With r2SCAN, we obtain for Ag1 As2 Ga3 Se2 in P-4m2 a shear modulus of elasticity of 28.4 GPa, a Young's modulus of 74.1 GPa, a Poisson's ratio σ of 0.31, a theoretical density of 5.44 g/cc, a B of 63.7 GPa and a universal elastic anisotropy index of 0.41.